Simulation summary

Within PBEsol (partly with r2SCAN force constants) + T-matrix and Boltzmann transport, a tantalum-on-carbon substitution (TaC) in 3C-SiC (F$\bar{4}$3m, No. 216) (defect charge +1, Ta in a relaxed off-site position, scattering by free carriers excluded, 1e20 defects per cm³) (remark: the same calculation in r2SCAN missed its lab check on dopants that give free carriers; from a small supercell, whose images affect the defect strongly) is found to have a mean inverse phonon lifetime at 2 THz from the defect mass difference alone of 4.6 ns⁻¹, a mean inverse phonon lifetime at 3 THz from the defect mass difference alone of 67 ns⁻¹, a mean inverse phonon lifetime at 4 THz from the defect mass difference alone of 770 ns⁻¹, a mean inverse phonon lifetime at 6 THz from the defect mass difference alone of 120 ns⁻¹, a mean inverse phonon lifetime at 8 THz from the defect mass difference alone of 66 ns⁻¹ and a mean inverse phonon lifetime at 12 THz from the defect mass difference alone of 94 ns⁻¹.